Simulation summary

When ScTiSnN (P63mc) is calculated with r²SCAN, the shear modulus is 87.8 GPa, the Young's modulus is 216 GPa, the Poisson ratio is 0.23, the density is 6.03 g/cm³, the hydrostatic bulk modulus is 134 GPa and the universal anisotropy index is 0.02. We ran r²SCAN on Rh4CuIn3 (P4/mmm) and found that its shear modulus is 71.8 GPa, its Young's modulus is 190 GPa, its Poisson ratio is 0.32, its density is 11 g/cm³, its hydrostatic bulk modulus is 178 GPa and its universal anisotropy index is 0.83.